crystal	symmetry	system	functional	E_vac − EF [eV]
tetragonal Zr2Sc2MgN5	I4/mmm, tetragonal	(001) surface plane	DFT-PBEsol	2.5
orthorhombic GaNb3Si5	Cmcm, orthorhombic	(133) surface plane	DFT-r2SCAN	4.5
Zr4Ge3Si5	I-4m2	(001) surface	DFT-r2SCAN	4.4
tetragonal Ir8Ta2Si	P4/mmm, tetragonal	(113) surface plane	DFT-r2SCAN	5.2
tetragonal Ga4Pt3Cs	P4/mmm, tetragonal	(001) surface plane	r2SCAN+rVV10	1.6
cubic AuPdNb6	Pm-3, cubic	(221) surface plane	DFT-r2SCAN	3.9
orthorhombic Zn3Ir5Nb5Mg2Sb2	Imm2, orthorhombic	(010) surface plane	DFT-r2SCAN	4.2
CsCl-type AgMg	-	(111) surface plane	DFT-r2SCAN	3.8
ε-Fe2N-type divanadium carbide	-	(2-1-12) surface plane	DFT-r2SCAN	3.1
O3-TiNaO2	R-3m, rhombohedral	(10-17) surface plane	DFT (LDA)	2.0
trigonal Zr6CO2	P-31m, trigonal	(11-21) surface plane	DFT-r2SCAN	3.5
monoclinic Cd12As7Te2	C2/m, monoclinic	(110) surface plane	DFT-r2SCAN	4.9
hexagonal GaHf2N	P63/mmc, hexagonal	(10-11) surface plane	DFT-r2SCAN	3.9
monoclinic Hf2BaS4	P21/m, monoclinic	(12-2) surface plane	DFT-r2SCAN	2.7
L12 titanium trialuminide	Pm-3m, cubic	(221) surface plane	DFT-PBEsol	4.2
tetragonal RuNi8	I4/mmm, tetragonal	(110) surface plane	DFT-r2SCAN	4.8
Y5As4Te	Immm	(010) surface	r2SCAN+rVV10	3.4
rhombohedral Ru4WSc3	R-3m, rhombohedral	(10-11) surface plane	DFT-r2SCAN	3.3
monoclinic LuCaSi2	P21/m, monoclinic	(210) surface plane	DFT-r2SCAN	3.5
rhombohedral Ta2Sc2BaN5	R-3m, rhombohedral	(0001) surface plane	r2SCAN+rVV10	2.7
MgIrO4	P21/c	(10-1) surface	DFT-r2SCAN	6.3
rhombohedral InAu5	R32, rhombohedral	(01-12) surface plane	r2SCAN+rVV10	4.7
Eu3IrC4	C2/m	(001) surface	r2SCAN+rVV10	2.3
tetragonal Pt5TiSi	P4/mmm, tetragonal	(111) surface plane	DFT (LDA)	5.3
tetragonal Ta4ScGe3	I4/mcm, tetragonal	(101) surface plane	DFT-r2SCAN	3.5
orthorhombic ZnMg2	Ibam, orthorhombic	(211) surface plane	DFT-r2SCAN	3.8
NiInSb2	I-42d	(103) surface, no spin	r2SCAN+rVV10	4.5
cubic AlAuY2	Fm-3m, cubic	(111) surface plane	DFT-r2SCAN	3.1
tetragonal ReW3BaN5	P4mm, tetragonal	(110) surface plane	r2SCAN+rVV10	4.0
orthorhombic OsSc2	Pnma, orthorhombic	(100) surface plane	DFT-r2SCAN	2.9
CoB	Cmcm	(121) surface	DFT-r2SCAN	5.0
tetragonal IrW	P4/mmm, tetragonal	(100) surface plane	DFT-r2SCAN	4.5